Computed values

We ran r²SCAN on sodium on the tin site (Na(Sn)) in SnSb2Te4 (space group R-3m) (1 in every 4 substituted) (remark: doubtful: it includes the strain energy of another functional's geometry) and found that its energy of substitution is -1.16 eV. When Bi substituting for Ca in CaMnC2O6 (space group R-3) (1 in 4) is calculated with mBEEF (remark: doubtful: it includes the strain energy of another functional's geometry), the energy of substitution is 7.89 eV. We ran SevenNet-0 (machine-learned potential) on fluorine on the oxygen site (F(O)) (1-fold site) in SrCaS2O8 (space group P-3m1) (1 in every 24 substituted) and found that its energy of substitution is 1.01 eV. We ran PBEsol on Mo substituting for Ti in Ti2Co3Ni (space group R-3m) (1 in 8) and found that its energy of substitution is 1.09 eV. We ran HSE06 on zirconium on the yttrium site (Zr(Y)) in Y2Pt3Cu (space group P6_3/mmc) (1 in every 12 substituted) and found that its energy of substitution is 0.94 eV. We ran rev-vdW-DF2 on germanium on the aluminum site (Ge(Al)) in Ta2WAl (space group P4/mmm) (1 in every 8 substituted) (remark: doubtful: it includes the strain energy of another functional's geometry) and found that its energy of substitution is 0.15 eV. We ran SevenNet-l3i5 (machine-learned potential) on Sb substituting for Te in Cu2ZnSiS2Te2 (space group C2) (1 in 8) and found that its energy of substitution is 0.71 eV. When a Lu-on-Sb substitution (site 1 of 2) in hexagonal GST-147 (on 1 of 12 sublattice sites) is calculated with r2SCAN+SOC (remark: doubtful: it includes the strain energy of another functional's geometry), the energy of substitution is -3.39 eV.